According to DFT (r2SCAN), Fr2NaAlCl6 in No. 225 has a formation energy per atom of -2.09 eV/atom.
At the DFT (r2SCAN) level, the (010) face of Ga3Al2P2Sb3 in No. 8 (6.2 Å slab) shows an E_surf of 0.72 J/m^2.
At the PBEsol+DMFT level, the (110) face of LiMoOsAl in No. 216 (6.4 Å slab) shows a largest persistent d-electron local moment in the paramagnet of 0.261 μ_B, a largest unscreened (instantaneous) d-shell local moment of 1.813 μ_B and a quasiparticle mass enhancement of 1.092.
According to DFT-PBEsol, Hf2CrN3 in No. 71 has a density of states within about 0.2 eV of the Fermi energy of 0.305 states/eV per atom, a spin polarization ratio near the Fermi energy of -24.61 % and a highest spin magnetic moment among all atomic sites of 2.146 μ_B.
According to DFT (LDA), a (0001) film of Ge3N4 (about 8 Å thick, with P for the outermost N) has a calculated band gap of 0.87 eV.
According to DFT (r2SCAN), a two-dimensional crystal of Bi2Sb2Se3Te3 has a length of lattice vector a of 4.217 Å, a lattice parameter b of 7.282 Å and a geometric thickness (center to center of the outermost atoms) of 7.664 Å.
According to r2SCAN+D3(BJ), As substituting for Sb (site 4 of 4) in Sb4Te3 in C2/m (1 in 24) has a length of lattice vector a of 7.428 Å, a lattice parameter b of 4.290 Å, an average distance from the impurity site to the 6 nearest atoms of 2.975 Å and a ΔV/V (per-atom volumes) of -0.586 %.
At the SOGGA level, a sheet of Ge6SnSe8 in R-3 (1 layer) (remark: doubtful: it includes the strain energy of another functional's geometry) shows a formation energy per atom of -0.15 eV/atom.
At the PET-OMat-S (machine-learned potential) level, Y2FeGa6 in No. 225 shows a bulk modulus B of 79 GPa.
At the DFT-PBEsol level, Fe3Co4PdB8 in No. 1 shows a volumetric mass density of 7.835 g cm⁻³, an average nearest-neighbor distance ⟨d_NN⟩ of 1.949 Å, a length of lattice vector a of 3.939 Å, a lattice parameter b of 5.224 Å, a unit-cell parameter c of 6.141 Å and an avg. distance from Pd to its 7 NNs of 2.207 Å.
At the HSE06+D3(BJ) level, a two-dimensional crystal of WMo2S3Te3 in No. 8 (number of layers: 1) (remark: doubtful) shows an IP of 6.26 eV.
According to DFT-PBEsol, a neutral missing O atom (next to 1 Mo and 2 Nb) in NbMoO4 in No. 119 (simulation box of 30 atoms) has a density of states within about 0.4 eV of the Fermi energy of 0.284 states/eV per atom.
At the DFT (r2SCAN) level, FrK2H3 in No. 164 shows a cell volume per atom of 26.2 Å³/atom.
According to DFT-PBEsol, the (110) surface of TiNb4Mo5 in P4/mmm (9.0 Å film) has a calculated band gap of 0.00 eV.
According to DFT (r2SCAN), substitutional Nb on the Si site in Co2HfSi2 in No. 139 (substitution level 1/10) has a density of states within about 0.4 eV of the Fermi energy of 0.557 states/eV per atom.
According to DFT (r2SCAN), In5AlAs6 in No. 6 has a length of lattice vector a of 7.393 Å, a lattice parameter b of 4.266 Å and a unit-cell parameter c of 10.45 Å.
According to hybrid DFT (HSE06), a neutral Y-on-Ag antisite defect in Y3Ag3SnSe8 in No. 166 (30-atom simulation cell, with respect to the elemental phases) (remark: doubtful: it includes the strain energy of another functional's geometry) has an energy of formation of -4.35 eV.
At the DFT (LDA) level, the (100) face of V5Ir in No. 65 (8.5 Å slab) shows a WF of 4.60 eV.
According to MACE-MPA-0 (machine-learned potential), WCoGe in No. 62 has a Debye temperature from elastic constants of 332.2 K.
According to hybrid DFT (HSE06), PdAg in No. 187 has a calculated band gap of 0.00 eV.
According to DFT-PBEsol, the (11-20) face of Sc2BiS in No. 166 (7.6 Å slab) has a WF of 3.88 eV.
At the PET-OMAD-S+D3(BJ) (machine-learned potential) level, InGa3TeSe2S in No. 6 shows a bulk modulus B of 34 GPa.
At the hybrid DFT (HSE06) level, Ta2ReMn in No. 51 shows a polycrystalline transverse sound velocity of 3.109 km s⁻¹ and a Debye temperature from elastic constants of 415.0 K.
According to r2SCAN+rVV10, Pt3NiAl4 in No. 123 has a density of states within about 0.4 eV of the Fermi energy of 0.376 states/eV per atom.
According to N12, substitutional Sn on the As site in CuGa2AsSe2 in No. 119 (substitution level 1/9) has an energy of substitution of 1.67 eV.
At the DFT (r2SCAN) level, the (10-10) face of MgAu2Ga in No. 194 (3.8 Å slab) shows an E_surf of 1.23 J/m^2.
At the SOGGA level, Cu2HgSnTe4 in I-42m shows a calculated energy gap between occupied and unoccupied states of 0.000 eV.
At the r2SCAN+D3(BJ)+SOC level, substitutional Sn on the In site in Sr2MgIn2 in No. 127 (substitution level 1/12) shows a density of states within about 0.4 eV of the Fermi energy of 0.735 states/eV per atom.
At the DFT (r2SCAN) level, KNaGdTaO5 in P4/nmm shows a highest spin magnetic moment among all atomic sites of 6.944 μ_B.
According to DFT (r2SCAN), a neutral missing Pd atom in Pd3Te2 in No. 155 (simulation box of 35 atoms) has a mean outward relaxation of the nearest neighbours around the defect of -0.025 Å and a maximum host-atom displacement of 0.059 Å.
According to PET-OMat-S (machine-learned potential), Mn3Ga4 in No. 166 has a formation energy per atom of -0.09 eV/atom.
At the hybrid DFT (HSE06) level, corundum-type indium oxide in No. 167 shows a calculated largest spacing between adjacent energy levels near the Fermi level of 2.743 eV and a calculated energy gap between occupied and unoccupied states of 2.743 eV. In the lab, In2O3 (R-3c) shows an optical gap of 3.7 eV (corundum (α)).